First-principles data

We ran DFT-PBE on Ge1 Hf1 Si1 (F222) (remark: doubtful: it includes the strain energy of another functional's geometry) and found that its enthalpy of formation is -0.4 eV per atom.